First-principles data

amorphous Si3N4 with 4.3 NH2 and 4.3 NH per nm², MoCl5 adsorbed on a full inhibitor layer of butylamine (bound by BuNH2 → C4H11N*; 1.7 per nm²), less one molecule per cell,, 1.16 nm² cell by optB88-vdW//r²SCAN+rVV10 (remark: not checked against measurements; a better pose may have been missed; one patch of a glass that a learned potential made; the slab has a lower form) => energy of molecular adsorption, with negative values meaning bound -1.98 eV
amorphous SiO2 surface with an OH density of 4.1 nm⁻², hexamethyldisilazane adsorbed, 1.45 nm² surface unit cell by ωB97M-V//r²SCAN+rVV10 (remark: not checked against measurements; one patch of a glass that a learned potential made; the reference surface relaxed to a lower form; the slab has a lower form) => energy of molecular adsorption, with negative values meaning bound -1.08 eV
clean TiN(100) surface, bis(ethylbenzene)molybdenum adsorbed on a full inhibitor layer of bis(dimethylamino)dimethylsilane (bound by SiMe2(NMe2)2 → SiC4H12N* + C2H6N*; 1.1 per nm²), 1.78 nm² surface unit cell by r²SCAN+rVV10 (remark: not checked against measurements; a structure isn't fully relaxed) => energy of molecular adsorption, with negative values meaning bound -0.83 eV
bare Cu(111), RuO4 adsorbed on a full inhibitor layer of 2,2,6,6-tetramethyl-3,5-heptanedione (enol) (bound by Hthd → C11H19O2* + ½ H2; 1.3 per nm²), less one molecule per cell,, 1.48 nm² cell by r²SCAN+rVV10 (remark: not checked against measurements; a better pose may have been missed; the inhibitors move aside, over an unknown barrier) => energy of molecular adsorption, with negative values meaning bound -3.93 eV